Computed values

TiAg (space group Fd-3m, No. 227) was studied in rev-vdW-DF2 (remark: doubtful: it includes the strain energy of another functional's geometry), where its ΔE relative to the R-3m configuration equals 114.5 meV/atom.
Within RPA@r²SCAN, La2InTe (space group R-3m) (C2/m order) (remark: doubtful: it includes the strain energy of another functional's geometry) is found to have a ΔE relative to the R-3m configuration of 0.078 meV/atom.
Within RPA@r²SCAN, Sb₂AsTe (space group P2/m, No. 10) (P2/m order with 67% unlike pairs) (remark: doubtful: it includes the strain energy of another functional's geometry) is found to have a ΔE relative to the R-3m configuration of 57.30 meV/atom.
Within r2SCAN, NaTbO2 (space group C2/m) (P2/m order with 50% unlike pairs) (remark: doubtful: it includes the strain energy of another functional's geometry) is found to have a ΔE relative to the R-3m configuration of -0.010 meV/atom.
ordered Hf₀.₇₅Zr₀.₂₅S₂ (space group C2/m, No. 12) was studied in r²SCAN+D3(BJ), where its ΔE relative to the R-3m configuration equals 0.002 meV/atom.
ordered NaBr₀.₅I₀.₅ (space group Imma, No. 74) was studied in PBEsol, where its ΔE relative to the R-3m configuration equals 5.956 meV/atom.
Within WC, Y₂BiTe (space group P4/mmm, No. 123) (remark: doubtful: it includes the strain energy of another functional's geometry) is found to have a ΔE relative to the R-3m configuration of -5.116 meV/atom.
PdAu (space group Imma, No. 74) was studied in vdW-DF-C09 (remark: doubtful: it includes the strain energy of another functional's geometry), where its ΔE relative to the R-3m configuration equals -6.492 meV/atom.
Within BLYP, ScZrP2 (space group Fd-3m) (remark: doubtful: it includes the strain energy of another functional's geometry) is found to have a ΔE relative to the R-3m configuration of 0.012 meV/atom.
Ca2BiI (space group P4/mmm) (P2/m order with 67% unlike pairs) was studied in HSE06 (remark: doubtful: it includes the strain energy of another functional's geometry), where its ΔE relative to the R-3m configuration equals 61.50 meV/atom.
Within GAM, CuInSe₂ (space group C2/m, No. 12) (remark: doubtful: it includes the strain energy of another functional's geometry) is found to have a ΔE relative to the R-3m configuration of -24.30 meV/atom.
IrCo₂PdGa₄ (space group C2/m, No. 12) (C2/m order) was studied in SevenNet-0 (machine-learned potential) (remark: doubtful: the cells may differ in a second way, such as a distortion that only some of them made, so their differences needn't come from the stated change), where its ΔE relative to the R-3m configuration equals -0.703 meV/atom.
Within PBEsol, ordered LaP₀.₅As₀.₅ (space group Fd-3m, No. 227) is found to have a ΔE relative to the R-3m configuration of 0.003 meV/atom.
Within HSE06, CaZrN2 (space group P4/mmm) (P2/m order with 67% unlike pairs) (remark: doubtful: it includes the strain energy of another functional's geometry) is found to have a ΔE relative to the R-3m configuration of 296.2 meV/atom.
Zr₃TaSe₈ (space group C2/m, No. 12) was studied in OFR2 (remark: doubtful: it includes the strain energy of another functional's geometry), where its ΔE relative to the R-3m configuration equals 0.073 meV/atom.
InSbTe2 (space group P4/mmm) was studied in PET-OMAD-S (machine-learned potential), where its ΔE relative to the R-3m configuration equals -4.741 meV/atom.
Within PBEsol, Ba₂PdS (space group Fd-3m, No. 227) is found to have a ΔE relative to the R-3m configuration of 0.721 meV/atom and a hole effective mass (harmonic mean over directions) of 0.613 mₑ.
NaHoO₂ (space group C2/m, No. 12) (P2/m order with 50% unlike pairs) was studied in HSE06 (remark: doubtful: it includes the strain energy of another functional's geometry), where its ΔE relative to the R-3m configuration equals -0.291 meV/atom.
Within SG4, La₂AsBi (space group Imma, No. 74) (remark: doubtful: it includes the strain energy of another functional's geometry) is found to have a ΔE relative to the R-3m configuration of 28.21 meV/atom.
Within MACE-MPA-0 (machine-learned potential), LaTlS₂ (space group R-3m, No. 166) (P2/m order with 50% unlike pairs) is found to have a ΔE relative to the R-3m configuration of 0.000 meV/atom.
CaGeTe2 (space group Imma) was studied in LDA (remark: doubtful: it includes the strain energy of another functional's geometry), where its ΔE relative to the R-3m configuration equals -8.123 meV/atom.
Cs4AsI (space group Imma) was studied in optPBE-vdW (remark: doubtful: it includes the strain energy of another functional's geometry), where its ΔE relative to the R-3m configuration equals -5.638 meV/atom.
IrCo2AgAl4 (space group C2/m) (C2/m order) was studied in HSE06 (remark: doubtful: it includes the strain energy of another functional's geometry), where its ΔE relative to the R-3m configuration equals -20.26 meV/atom.
Within HISS, SrScS₂ (space group Imma, No. 74) (C2/m order) (remark: doubtful: it includes the strain energy of another functional's geometry) is found to have a ΔE relative to the R-3m configuration of 82.75 meV/atom.